Simulation summary

MACE-MPA-0 (machine-learned potential) predicts that TiNb3C3 (space group R3m) has a formation energy of -0.59 eV per atom.